Calculated properties

r2SCAN+rVV10 run on bare Ir(111), surface Ir atom (bonded to 9 Ir, and to Ru of the adsorbate; level with the adsorbate-free surface's top heavy atom) beside intact adsorbed RuCp2, coverage 0.98 per nm² (remark: partly dissociated, with a bond stretched by over 18%; at best metastable, as a reacted form is lower) finished: d_min(Ir–Ir) = 2.68 Å, Ir-Ir bond length (max) = 2.77 Å, surface–adsorbate Ir–Ru bond length = 2.60 Å